Simulation summary

Q: What does rev-vdW-DF2//r²SCAN+rVV10 give for the reaction O-H* + Ru(PhEt)(Et-chd) → O-Ru(PhEt)(Et-chd·H)* (Ru(PhEt)(Et-chd) = (1-ethyl-1,4-cyclohexadiene)(ethylbenzene)ruthenium) at a full inhibitor layer of acetic acid (bound by AcOH + OH* → C2H3O2* + H2O; 3.4 per nm²), less one molecule per cell, on amorphous SiO2 with 4.1 OH per nm² (1.45 nm² cell) (remark: not checked against measurements; a spectator ligand has slipped on or left its metal; one patch of a glass that a learned potential made; the slab has a lower form)?
A: The adsorbed-product state energy with respect to the isolated reactants is 0.29 eV.

Q: What does HISS give for a phosphorus-on-oxygen substitution in monoclinic IGZO [#10] (cations ordered, O site, first shell of 2 Ga + 2 Zn with mean distance 2.03 Å, m_tot = 0 μB at q = +1 and 1 μB at q = 0, metastable (not lowest-energy) state at q = +1) (remark: one charge is never the lowest (negative U); from an extrapolated curve; such values missed their lab check)?
A: The lattice relaxation energy in charge state 0, starting from the relaxed structure of charge state +1 is 2.99 eV.

Q: What does PBEsol give for silver interstitial migration in germanium-I (path: the lowest for long-range travel, charge +1)?
A: The activation energy for migration is 0.26 eV.

Task: estimate the optB88-vdW//rev-vdW-DF2 result for the elementary step cyclo[CH(O)CH₂CH₂CHCHCH₂CH₂CH]* → 1,5-COD* + O* over Ru(0001) (cod: 1,5-cyclooctadiene) (remark: the same calculation in rev-vdW-DF2 missed its lab check).
Answer: forward barrier E_a,fwd, referenced to the adsorbed reactant 0.57 eV

Q: What does PBEsol on r²SCAN geometries give for Mg_Ti substitutional defect in amorphous Ti₄₂C₁₇N₄₁ (arithmetic mean over sites) (remark: not checked against measurements; a learned potential made the glass; some hops differ from the host atom's; sites were chosen for an easy hop of the host's atom)?
A: The binding energy to a neighboring Ti vacancy (positive = attractive) is 0.21 eV and the ΔE_a vs Ti self-diffusion, vacancy hop (barrier difference − binding) is -1.15 eV.

Q: What does LAK on r²SCAN geometries give for an O atom (bonded to 1 In and 3 Zn at 1.97 to 2.19 Å) (the higher in coupling of 2 such) in amorphous In-Ga-Zn-O (In:Ga:Zn = 1:1:4) (undefected host, quenched structure no. 2) (remark: such values missed their lab check; a learned potential made the glass)?
A: The ¹⁷O quadrupolar coupling constant C_Q is 2.57 MHz.

Task: estimate the r²SCAN+rVV10 result for aniline adsorbed on β-Si3N4(0001) with 6.0 F and 6.0 NH per nm² (coverage 0.67 per nm², intact) (remark: not checked against measurements).
Answer: ΔE_ads (negative means binding) -0.66 eV

Q: What does harmonic transition-state theory on rev-vdW-DF2 give for CHCHCHCHCHCO(a) → CCHCHCHCHCO(a) + H(a) on the Rh(111) facet (remark: this method missed its lab check on barriers)?
A: The 200 °C forward rate constant, log10(k/s⁻¹) is 10.5, the 300 °C forward rate constant, log10(k/s⁻¹) is 11.0, the 400 °C forward rate constant, log10(k/s⁻¹) is 11.4 and the common logarithm of the rate constant of the back reaction in s⁻¹ per site, at 300 °C and unit coverages is 8.2.

Task: estimate the r²SCAN on r²SCAN+rVV10 geometries result for an unsupported 5-cation-layer HfO₂ (1̄11) slab cleaved from the monoclinic P21/c phase (4 O removed per 44 Å² of each surface, with 2 F added in place of each) (remark: not checked against measurements).
Answer: surface energy γ (mean of both faces, relative to the crystal and free HF and H2O at 0 K) -1.15 J/m^2, E_form referenced to monoclinic P21/c bulk and free molecular HF and H₂O at 0 K -311.4 meV per cation, energy of the exchange reaction between the bare film and HF, evolving H₂O, per O replaced by 2 F (negative if exothermic) -1.637 eV and magnitude of the vacuum potential step across the slab 0.00 eV

Task: estimate the HISS result for a stack of h-BN on monolayer MoS2 (IF1) (remark: the same calculation in HSE06 missed its lab check).
Answer: valence band offset (VBM of monolayer MoS2 less that of h-BN) 0.67 eV and conduction band offset (CBM of h-BN less that of monolayer MoS2) 3.43 eV

Q: What does r²SCAN+rVV10 give for tetragonal (P42/nmc) ZrO2 with Gd on 12.5% of the cation sites, Ge on 6.25% of the cation sites and compensating vacancies on 3.12% of the O sites (stress-free, one quasi-random Zr26Gd4Ge2O62 cell) (remark: the tetragonal cell is distorted, and is tetragonal only on average)?
A: The Z*(Gd), mean is 4.04 e, the Z*(Zr), mean is 5.36 e, the Z*(Ge), mean is 3.88 e and the Z*(O), mean is -2.63 e.

Q: What does ωB97X-D3(BJ) give for gaseous AlCl(OSiMe3)⁻ (singlet, anion of: chloro(trimethylsiloxo)aluminium)?
A: The Al partial atomic charge (Hirshfeld) is -0.08 e, the Cl partial atomic charge (Hirshfeld) is -0.41 e and the Hirshfeld charge on the trimethylsiloxo ligand is -0.51 e.